r2SCAN meta-GGA predicts that CrMnGa in #107 has a ħω_p of 3.59 eV, a root-mean-square Fermi velocity of 3.56 ×10⁵ m/s, a ρ·λ of 14.6 ×10⁻¹⁶ Ω m², an ωp,min of 2.38 eV, a ħω_p (max) of 4.07 eV and an electrical resistivity times electron mean free path (ρ·λ) for transport along the best axis of 11.6 ×10⁻¹⁶ Ω m². r2SCAN meta-GGA gives Hf2MoAl3 in #166 a ħω_p of 3.82 eV, a root-mean-square Fermi velocity of 4.10 ×10⁵ m/s, a ρ·λ of 14.7 ×10⁻¹⁶ Ω m², an ωp,min of 3.25 eV, a ħω_p (max) of 4.75 eV and an electrical resistivity times electron mean free path (ρ·λ) for transport along the best axis of 10.3 ×10⁻¹⁶ Ω m².